Computed values

Calculations on an Al atom (bonded to C, and to 3 Cu of the surface) of intact adsorbed AlMe on bare Cu(111) (coverage 1.14 per nm²) with r2SCAN ΔSCF on r2SCAN+rVV10 geometries (remark: not checked against measurements) yield a core-level Al 2p3/2 binding-energy shift (relative to Al bonded to C in gaseous AlMe, after adding the adsorbate-free surface's work function) of -3.24 eV, an initial-state part of the Al 2p3/2 shift (relative to Al bonded to C in gaseous AlMe, after adding the adsorbate-free surface's work function) of 0.88 eV and a final-state (screening) part of the Al 2p3/2 shift (relative to Al bonded to C in gaseous AlMe, after adding the adsorbate-free surface's work function) of -4.12 eV.
Calculations on an Al atom (in CH3AlCl; bonded to C and Cl, and to 2 O of the surface) of the adsorbed product of the step O-H* + AlMe2Cl → O-AlMeCl* + CH4 on hydroxylated hexagonal La2O3(0001), with 10.0 OH per nm² (coverage 0.83 per nm²) with HSE06 ΔSCF on r2SCAN+rVV10 geometries (remark: not checked against measurements; one of several forms of this termination; the surface is metastable, as it has a lower form; the product may have lower forms; a little less sure, as it converged slowly) yield an Al 2p3/2 XPS chemical shift vs. gas-phase Al(CH3)2Cl (its Al bonded to 2 C and Cl) of -3.29 eV.
Calculations on an Al atom (bonded to 2 C and Cl, and to N of the surface) of intact adsorbed AlMe2Cl on NH-terminated TiN(111) (1 ML of NH on the sites of the next N layer) (coverage 1.08 per nm²) with r2SCAN ΔSCF on r2SCAN+rVV10 geometries (remark: not checked against measurements; an idealized termination; a bond of the surface opens) yield a ΔBE(Al 2p3/2) vs. Al bonded to 2 C and Cl in AlMe2Cl(g) (adsorbate-free surface work function added) of -4.96 eV, an initial-state part of the Al 2p3/2 shift (relative to Al bonded to 2 C and Cl in gaseous AlMe2Cl, after adding the adsorbate-free surface's work function) of -2.81 eV and a final-state (screening) part of the Al 2p3/2 shift (relative to Al bonded to 2 C and Cl in gaseous AlMe2Cl, after adding the adsorbate-free surface's work function) of -2.15 eV.
Calculations on an Al atom (in C3H9AlN; bonded to N, and to O and 2 Ir of the surface) of reacted AlH3(NMe3) (split into C3H11AlN (on Ir and O) and H (on Ir)) on (2×2)-O_fcc/Ir(111) at θ_O = 0.25 (coverage 0.98 per nm²) with RPBE ΔSCF on r2SCAN+rVV10 geometries (remark: not checked against measurements; other products may be lower) yield a core-level Al 2p3/2 binding-energy shift (relative to Al bonded to 3 H and N in gaseous AlH3(NMe3), after adding the adsorbate-free surface's work function) of 0.13 eV.
Calculations on a surface Al atom (bonded to 3 N, and to C of the adsorbate; 1.8 Å below the adsorbate-free surface's top heavy atom; one of 2 alike) beside intact adsorbed SiMe3Cl on F/AlN(0001) at θ = 0.75 F per surface Al (coverage 1.00 per nm²) with HSE06 ΔSCF on r2SCAN+rVV10 geometries (remark: its lab check passed, but had no case like this; the slab has an unscreened polarization field; the slab's own field lowers the top's lines by roughly 0.55 eV against the substrate's; at best metastable, as a reacted form is lower; a bond of the surface opens) yield an Al 2p3/2 binding energy shift relative to the substrate peak of 0.71 eV.
Calculations on a surface Al atom (bonded to 5 O, and to Cl of the adsorbate; 1.7 Å below the adsorbate-free surface's top heavy atom; one of 2 alike) beside intact adsorbed HfCl4 on hydroxylated α-Al2O3(1-102), with 4.1 terminal OH and 4.1 bridging OH per nm² (coverage 0.82 per nm²) with PBEsol ΔSCF on r2SCAN+rVV10 geometries (remark: its lab check passed, but had no case like this; a bond of the surface opens) yield an Al 2p3/2 binding energy shift relative to the substrate peak of 0.06 eV.
Calculations on an Al atom (bonded to H and 2 C, and to 2 O of the surface) of intact adsorbed AlHMe2 on hydroxylated monoclinic HfO2(-111), with 2.3 terminal OH and 2.3 bridging OH per nm² (coverage 0.76 per nm²) with r2SCAN ΔSCF on r2SCAN+rVV10 geometries (remark: not checked against measurements; a bond of the surface opens) yield a core-level Al 2p3/2 binding-energy shift (relative to Al bonded to H and 2 C in gaseous AlHMe2) of -1.65 eV, an initial-state part of the Al 2p3/2 shift (relative to Al bonded to H and 2 C in gaseous AlHMe2) of -0.02 eV and a final-state (screening) part of the Al 2p3/2 shift (relative to Al bonded to H and 2 C in gaseous AlHMe2) of -1.63 eV.
Calculations on an Al atom (in C2H6Al; bonded to 2 C, and to 2 O of the surface) of the adsorbed product of the step O-H* + AlMe3 → O-AlMe2* + CH4 on GaAs(110) fully covered with Ga-OH and As-H groups (one OH per top Ga, one H per top As) (coverage 0.74 per nm²) with r2SCAN ΔSCF on r2SCAN+rVV10 geometries (remark: not checked against measurements; the surface is metastable, as it has a lower form; the product may have lower forms) yield a binding-energy shift ΔE_B of the Al 2p3/2 level relative to Al with 3 C neighbors in gaseous Me3Al of -2.20 eV, an initial-state term of the Al 2p3/2 BE shift, ref. Al bonded to 3 C in gaseous AlMe3 of -0.66 eV and a final-state term of the Al 2p3/2 CLS (total minus initial-state part) relative to Al bonded to 3 C in gaseous AlMe3 of -1.54 eV.
With HSE06 ΔSCF on r2SCAN+rVV10 geometries, we obtain for an Al atom (bonded to 3 C, and to O of the surface) of intact adsorbed AlMe3 on β-Si3N4(0001) surface with 6.0 OH and 6.0 NH groups per nm² (coverage 0.67 per nm²) (remark: not checked against measurements; the surface is metastable, as it has a lower form) a binding-energy shift ΔE_B of the Al 2p3/2 level relative to Al with 3 C neighbors in gaseous Me3Al of -1.48 eV.
With HSE06 ΔSCF on r2SCAN+rVV10 geometries, we obtain for an Al atom (in C4H10Al; bonded to 2 C, and to 2 O of the surface) of the adsorbed product of the step O-H* + AlEt3 → O-AlEt2* + C2H6 on hydroxylated m-ZrO2(001) at a bridging OH coverage of 7.5 nm⁻² (coverage 0.93 per nm²) (remark: not checked against measurements; the product may have lower forms) a binding-energy shift of the Al 2p3/2 photoelectron peak relative to the Al site with 3 Al–C bonds in the gas-phase AlEt3 precursor of -1.58 eV.
Calculations on an Al atom (in CH3Al; bonded to C, and to 3 Ge of the surface) of the adsorbed product of the step AlMe2* → AlMe* + Me* (earlier: AlMe3 monomer dissociates at its bond to Me) on Ge(100)-p(2×2) (clean, buckled dimers) (coverage 0.78 per nm²) with PBEsol ΔSCF on r2SCAN+rVV10 geometries (remark: not checked against measurements; the product may have lower forms) yield a binding-energy shift ΔE_B of the Al 2p3/2 level relative to Al with 3 C neighbors in gaseous Me3Al of -1.56 eV.
With PBEsol ΔSCF on r2SCAN+rVV10 geometries, we obtain for a surface Al atom (bonded to 6 Ru and 3 Al, and to Ni of the adsorbate; 0.1 Å below the adsorbate-free surface's top heavy atom; one of 2 alike) beside intact adsorbed NiCp2 on clean RuAl(110) (coverage 1.00 per nm²) (remark: its lab check passed, but had no case like this; partly dissociated, with a bond stretched by over 18%) an Al 2p3/2 binding energy shift relative to the substrate peak of 0.04 eV.